Simulation summary

Si2CSn [Fmm2], (100) surface, 9.2 Å film by DFT (LDA) → ionisation energy 5.10 eV
As₂S₂Se, arsenic-site zinc (site 2 of 2) in a sheet, 1/8 substitution by DFT-PBEsol → ionisation energy 5.59 eV